{"compound": "tetragonal LuPt2Ge2 (lutetium platinum germanide)", "space_group": "I4/mmm", "method": "PET-OMat-S (machine-learned potential)", "maximum zone-centre vibrational frequency of the computational cell [cm-1]": 280.2}
{"compound": "CrInTe4", "space_group": "P2/m", "method": "MACE-MPA-0 (machine-learned potential)", "maximum zone-centre vibrational frequency of the computational cell [cm-1]": 214.5}